With DFT (r2SCAN), we obtain for an O atom (bonded to 1 In and 2 Zn; 3.30 Å from the defect) at an O vacancy holding two H (charge +2; as one H on metal and a hydroxyl; the missing O was bonded to 4 In; nearest metals In at 2.3 Å, In at 2.3 Å, In at 2.3 Å, In at 2.6 Å and Ga at 3.6 Å) in low-density a-InGaZnO4 (ρ = 5.53 g/cm³) (remark: not checked against measurements; a learned potential made the glass; without the cell's charged background, about 0.2 eV higher per unit of positive charge; with the core hole its sign may differ) an O 1s binding energy shift without final-state effects, relative to the O average in the defect-free film of -0.53 eV and an initial-state contribution to the O 1s binding energy shift, referenced to the same atom with no defect present of 0.18 eV.